According to r2SCAN meta-GGA, TiCuSn$_4$ (P4/mcc) has a mean Bader basin volume (Ti) of 12.5 Å³, a mean Bader basin volume (Cu) of 15.0 Å³ and a mean Bader basin volume (Sn) of 25.0 Å³.
According to r2SCAN meta-GGA, HfTiP2 (P63mc) has a mean Bader basin volume (Hf) of 13.0 Å³, a mean Bader basin volume (Ti) of 9.8 Å³ and a mean Bader basin volume (P) of 22.1 Å³.